Simulation summary

With HSE06, we obtain for AuScO₂ (space group R-3m) a calculated least direct gap of 2.95 eV, a density of 8.23 g/cm³ and an energy above competing phases of 18 meV/atom.
In experiments on BaSe (Fm-3m), the smallest direct gap is 3.66 eV (NaCl type, single crystal, 2 K, direct gap at X point). With HSE06, we obtain for rock-salt BaSe (space group Fm-3m) a calculated least direct gap of 3.07 eV.
Calculations on RbAcMo₂O₈ (space group I4/m) with HSE06 yield a calculated least direct gap of 5.20 eV.
With HSE06, we obtain for LiPN2 (space group I-42d) a calculated least direct gap of 6.04 eV.